According to LAK on r²SCAN geometries, an O atom (neighbours Zn at 1.84 Å (which has 3 O), Ga at 1.86 Å (3 O), Zn at 2.13 Å (4 O); 2.45 Å from the defect) at an O vacancy (charge +1; the missing O was bonded to 1 In, 1 Ga and 2 Zn; nearest metals Ga at 1.9 Å, Zn at 2.0 Å, Zn at 2.4 Å, In at 2.6 Å and In at 3.4 Å) in amorphous 3:1:2 indium-gallium-zinc oxide (remark: a learned potential made the glass; this form is never the stable one in HSE06) has a net s spin on the atom (in its PAW sphere) of 0.006 electrons and a net p spin on the atom (in its PAW sphere) of 0.066 electrons.
At the LAK on r²SCAN geometries level, an O atom (neighbours Ga at 1.84 Å (which has 5 O), Ga at 1.89 Å (3 O), Zn at 1.97 Å (5 O); 3.1 Å from the defect) at an O vacancy holding one H (charge 0; as H on metal; the missing O was bonded to 2 Ga and 1 Zn; nearest metals Ga at 1.9 Å, Ga at 2.0 Å, Zn at 2.3 Å, Ga at 3.2 Å and Ga at 3.3 Å) in amorphous gallium zinc oxide with an atomic Ga:Zn ratio of 5:1 (remark: a learned potential made the glass; it may ionize in a larger cell; this form is never the stable one in HSE06) shows a net s spin on the atom (in its PAW sphere) of 0.007 electrons and a net p spin on the atom (in its PAW sphere) of 0.050 electrons.
At the r2SCAN meta-GGA level, a Zn atom (neighbours O at 1.88, 1.90 and 1.99 Å; nearest metal Zn at 2.75 Å; 2.03 Å from the defect) at an O vacancy (charge +1; the missing O was bonded to 2 In and 2 Zn; nearest metals In at 2.0 Å, Zn at 2.0 Å, In at 2.5 Å, Zn at 2.6 Å and Zn at 3.5 Å) in amorphous In-Ga-Zn oxide (In:Ga:Zn = 1:1:2) (remark: a learned potential made the glass; this form is never the stable one in HSE06) shows a net s spin on the atom (in its PAW sphere) of -0.003 electrons, a net p spin on the atom (in its PAW sphere) of 0.011 electrons and a net d spin on the atom (in its PAW sphere) of 0.022 electrons.
At the HSE06 on r²SCAN geometries level, an H atom (neighbours Zn at 1.57 Å (which has 3 O), In at 1.95 Å (4 O); nearest O at 2.34 and 2.54 Å) at an O vacancy holding one H (charge 0; as H on metal; the missing O was bonded to 2 In and 2 Zn; nearest metals In at 1.9 Å, In at 2.2 Å, Zn at 2.3 Å, Zn at 2.5 Å and In at 3.5 Å) in amorphous In-Ga-Zn oxide (In:Ga:Zn = 1:1:4) (remark: a learned potential made the glass; it may ionize in a larger cell; this form is never the stable one in HSE06) shows a net s spin on the atom (in its PAW sphere) of 0.001 electrons.